harmonic transition-state theory on RPBE//rev-vdW-DF2 gives the reaction Al(CH3)3* → Al(CH3)2* + CH3* on Al/Ni-terminated NiAl(110) precovered with 5.3 CH3 per nm² (0.94 nm² surface supercell) (remark: the saddle has no imaginary mode on a rigid slab; may be too fast, as any rise to the separated fragments isn't counted) a log10 of the reaction probability per collision from the gas (300 °C, if the layer doesn't block it) of -11.8. harmonic transition-state theory on RPBE//rev-vdW-DF2 predicts that the reaction RuCp2* → Ru(cyclo[CCHCHCHCH])(Cp)* + H* on Ru(0001) precovered with 1.3 (Cp) per nm² (1.59 nm² cell) (remark: any barrier to entering the layer is left out; may be too fast, as any rise to the separated fragments isn't counted) has a log10 of the reaction probability per collision from the gas (300 °C, if the layer doesn't block it) of -11.7. harmonic transition-state theory on rev-vdW-DF2 gives Al(C2H5)3* → Al(C2H5)2* + C2H5* on Al-terminated θ-CuAl2(001) with 8.2 preadsorbed Cl atoms per nm² (1.46 nm² surface supercell) (remark: this method missed its lab check on clean surfaces' barriers; the surface itself rearranges; any barrier to entering the layer is left out; may be too fast, as any rise to the separated fragments isn't counted) a log10 of the reaction probability per collision from the gas (300 °C, if the layer doesn't block it) of -5.6. harmonic transition-state theory on rev-vdW-DF2 predicts that the reaction Ir(MeCp)(chd)* → Ir(cyclo[C(CH2)CHCHCHCH])(chd)* + H* on Ir(111) precovered with 3.7 NH per nm² (1.61 nm² cell, chd: 1,3-cyclohexadiene) (remark: this method missed its lab check on clean surfaces' barriers; the search may have missed a lower arrangement of the layer; any barrier to entering the layer is left out; may be too fast, as any rise to the separated fragments isn't counted) has a log10 of the reaction probability per collision from the gas (300 °C, if the layer doesn't block it) of -6.0. harmonic transition-state theory on rev-vdW-DF2 predicts that *C2H4 → *CH2CH + *H on Mo(110) predosed with oxygen to 8.0 atoms nm⁻² (1.12 nm² surface supercell) (remark: this method missed its lab check on clean surfaces' barriers; the layer rearranges into a higher form than its reference, and a lower one may exist; any barrier to entering the layer is left out) has a log10 of the reaction probability per collision from the gas (300 °C, if the layer doesn't block it) of 0.0. harmonic transition-state theory on rev-vdW-DF2 gives the elementary step *N2H4 → 2 *NH2 on Rh(111) in the presence of 7.9 preadsorbed NH species per nm² (1.01 nm² surface supercell) (remark: this method missed its lab check on clean surfaces' barriers; the barrier may be too high, as the path starts above the reactants' lowest state; the layer rearranges into a higher form than its reference, and a lower one may exist; any barrier to entering the layer is left out) a log10 of the reaction probability per collision from the gas (300 °C, if the layer doesn't block it) of -6.3. harmonic transition-state theory on rev-vdW-DF2 predicts that the reaction Al(N(CH3)2)3* → Al(N(CH3)2)2* + N(CH3)2* on Al/Rh-terminated RhAl(110) precovered with 12.4 F per nm² (1.77 nm² surface supercell) (remark: this method missed its lab check on clean surfaces' barriers; the layer has a lower arrangement that the search missed; the surface itself rearranges; the layer rearranges into a lower form than its reference; may include a further rebuilding of the surface; may be too fast, as any rise to the separated fragments isn't counted) has a log10 of the reaction probability per collision from the gas (300 °C, if the layer doesn't block it) of 0.0. harmonic transition-state theory on optB88-vdW//rev-vdW-DF2 predicts that AlH3(ads) → AlH2(ads) + H(ads) on IrAl(110) with mixed Al/Ir termination (remark: the same calculation in rev-vdW-DF2 missed its lab check on barriers) has a log10 of the reaction probability per collision from the gas (300 °C) of 0.0. harmonic transition-state theory on rev-vdW-DF2 gives the reaction MoCl5* → MoCl4* + Cl* on Si-terminated Mo3Si(110) precovered with 5.2 I per nm² (1.35 nm² cell) (remark: this method missed its lab check on clean surfaces' barriers; any barrier to entering the layer is left out; may be too fast, as any rise to the separated fragments isn't counted) a log10 of the reaction probability per collision from the gas (300 °C, if the layer doesn't block it) of 0.0. harmonic transition-state theory on RPBE//rev-vdW-DF2 gives the decomposition of adsorbed Al(acac)I2 to adsorbed Al(acac)I plus one I adatom on the Al/Co termination of CoAl(110) (acac: acetylacetonate) (remark: the barrier may be far too high, as the path may not begin at the reactant's lowest pose) a log10 of the reaction probability per collision from the gas (300 °C) of -9.6. harmonic transition-state theory on rev-vdW-DF2 gives the surface reaction Si3H8(ad) → SiH3SiHSiH3(ad) + H(ad) on the Si termination of C54-TiSi2(111) in the presence of 10.3 preadsorbed Cl atoms per nm² (1.36 nm² surface supercell) (remark: this method missed its lab check on clean surfaces' barriers; the layer has a lower arrangement that the search missed; the surface itself rearranges; counts from the reactant's rearranged layer; the top may be too high, as its layer is in a higher form than the reactant's; may include a further rebuilding of the surface) a log10 of the reaction probability per collision from the gas (300 °C, if the layer doesn't block it) of -18.6. harmonic transition-state theory on rev-vdW-DF2 gives SiHCl3(ads) → SiCl3(ads) + H(ads) on CoSi2(111) (Si termination, Cl precoverage 9.0 nm⁻²) (1.12 nm² surface supercell) (remark: this method missed its lab check on clean surfaces' barriers; the barrier may be too high, as the path starts above the reactants' lowest state; the surface itself rearranges; the layer rearranges into a higher form than its reference, and a lower one may exist; may include a further rebuilding of the surface; may be too fast, as any rise to the separated fragments isn't counted) a log10 of the reaction probability per collision from the gas (300 °C, if the layer doesn't block it) of -25.3. harmonic transition-state theory on RPBE//rev-vdW-DF2 predicts that MoO2Cl2* dissociation into MoO2Cl* and Cl* on the Si-terminated (112) surface of tetragonal MoSi2 with 12.1 preadsorbed O atoms per nm² (1.24 nm² surface supercell) (remark: the layer has a lower arrangement that the search missed; the saddle has no imaginary mode on a rigid slab; the surface itself rearranges; the layer rearranges into a higher form than its reference, and a lower one may exist; may include a further rebuilding of the surface; DFT didn't follow the whole path) has a log10 of the reaction probability per collision from the gas (300 °C, if the layer doesn't block it) of -30.9. harmonic transition-state theory on r2SCAN+rVV10//rev-vdW-DF2 predicts that the reaction SiCl2* → SiCl* + Cl* on Ni/Si-terminated NiSi(111) precovered with 3.5 Cl per nm² (1.16 nm² surface supercell) (remark: the same calculation in rev-vdW-DF2 missed its lab check on clean surfaces' barriers; the saddle has no imaginary mode on a rigid slab; the surface itself rearranges; the layer rearranges into a higher form than its reference, and a lower one may exist; any barrier to entering the layer is left out) has a log10 of the reaction probability per collision from the gas (300 °C, if the layer doesn't block it) of 0.0. harmonic transition-state theory on r2SCAN+rVV10//rev-vdW-DF2 predicts that splitting of chemisorbed SiH2I2 into adsorbed SiH2I and an iodine adatom on Si-terminated NbSi2(10-12) (remark: the same calculation in rev-vdW-DF2 missed its lab check on barriers; it probably has a faster way to split) has a log10 of the reaction probability per collision from the gas (300 °C) of 0.0. harmonic transition-state theory on RPBE//rev-vdW-DF2 predicts that the reaction Ru(dmbd)(CO)3* → Ru(CH3C(CH)C(CH2)CH3)(CO)3* + H* on Ru/Si-terminated CsCl-type RuSi(110) precovered with 1.2 dmbd per nm² (1.7 nm² cell, dmbd: 2,3-dimethylbutadiene) (remark: may be too fast, as any rise to the separated fragments isn't counted) has a log10 of the reaction probability per collision from the gas (300 °C, if the layer doesn't block it) of -22.4. harmonic transition-state theory on optB88-vdW//rev-vdW-DF2 gives the reaction HCN* → CN* + H* on Hf/N-terminated HfN(100) (remark: the same calculation in rev-vdW-DF2 missed its lab check on barriers) a log10 of the reaction probability per collision from the gas (300 °C) of 0.0.